La2ZnIn (space group P4/mmm), (110) surface, 5.3 Å film
functional: r2SCAN+SOC
remark: doubtful: the cells may differ in a second way, such as a distortion that only some of them made, so their differences needn't come from the stated change
work function: 2.9 eV

Pd5Se2 (space group C2/c), (001) surface, 10.9 Å film
functional: DFT-PBEsol
work function: 5.0 eV

BaMgAg (space group Pnma), (001) surface, 13.5 Å film
functional: r2SCAN+SOC
work function: 2.2 eV

ScNiAl2, (001) film, about 13 Å thick
functional: DFT (LDA)
work function: 4.1 eV